With r2SCAN + T-matrix and Boltzmann transport, we obtain for the Li(C) defect in beta-silicon carbide (charge +1, 2 unpaired electrons, Li relaxed off the site, like an interstitial beside a vacancy, no free-carrier scattering, 1e20 defects/cm³) (remark: this method missed its lab check on dopants that give free carriers; leaves out scattering by the defect's spin or reorientation; rough, as a distortion around the defect is nearly unstable) an average inverse relaxation time for phonon-defect scattering at 2 THz (mass term only) of 0.0021 ns⁻¹, an average inverse relaxation time for phonon-defect scattering at 3 THz (mass term only) of 0.011 ns⁻¹, an average inverse relaxation time for phonon-defect scattering at 4 THz (mass term only) of 0.035 ns⁻¹, an average inverse relaxation time for phonon-defect scattering at 6 THz (mass term only) of 0.19 ns⁻¹, an average inverse relaxation time for phonon-defect scattering at 8 THz (mass term only) of 0.75 ns⁻¹ and an average inverse relaxation time for phonon-defect scattering at 12 THz (mass term only) of 1.4 ns⁻¹. With PBEsol (partly with r2SCAN force constants) + T-matrix and Boltzmann transport, we obtain for Mn on Zn's site in ZnInGaO4 [R3m] (ordered model, charge +3, 2 unpaired electrons, no free-carrier scattering, 1e20 defects/cm³) (remark: the same calculation in r2SCAN missed its lab check on dopants that give free carriers; leaves out scattering by the defect's spin or reorientation; the real, disordered material conducts heat much less well) an average inverse relaxation time for phonon-defect scattering at 0.5 THz (mass term only) of 0.00015 ns⁻¹, an average inverse relaxation time for phonon-defect scattering at 1 THz (mass term only) of 0.0026 ns⁻¹, an average inverse relaxation time for phonon-defect scattering at 1.5 THz (mass term only) of 0.016 ns⁻¹, an average inverse relaxation time for phonon-defect scattering at 2 THz (mass term only) of 0.066 ns⁻¹, an average inverse relaxation time for phonon-defect scattering at 3 THz (mass term only) of 0.96 ns⁻¹ and an average inverse relaxation time for phonon-defect scattering at 4 THz (mass term only) of 3.5 ns⁻¹.